monoclinic zirconium oxide, Nb_Zr-Hf_Zr associate, charge -1, spin 1, about C1 symmetry, nucleus: Zr with 7 O at 2.07 to 2.26 Å, 3.43 Å from the atom with the most spin / DD-PBE0 on HSE06 geometries (remark: hardly checked against measurements for such a metal; the isotropic part lacks core polarization) / ⁹¹Zr dipolar hyperfine term T (A∥ = a_iso + 2T) 0.21 MHz
ordered Hf0.5Zr0.5O2 [#7], Sc_Hf-F_O associate, polar orthorhombic phase, Hf and Zr in alternate (001) planes, charge -1, spin 1/2, on the O site with 2 Hf and 1 Zr at a mean 2.11 Å, about C1 symmetry, nucleus: Zr with 7 O at 2.02 to 2.30 Å, 3.52 Å from the atom with the most spin / DD-PBE0 on HSE06 geometries (remark: hardly checked against measurements for such a metal; the orbital term is left out, and may be large; the isotropic part lacks core polarization) / ⁹¹Zr dipolar hyperfine term T (A∥ = a_iso + 2T) 0.54 MHz
zircon (ZrSiO4), point defect v_O, charge +1, spin 1/2, about Cs symmetry, nucleus: Zr with 7 O at 2.08 to 2.23 Å, 3.13 Å from the atom with the most spin / DD-PBE0 on HSE06 geometries (remark: this charge is never the stable one; the isotropic part lacks core polarization) / ⁹¹Zr dipolar hyperfine term T (A∥ = a_iso + 2T) -2.49 MHz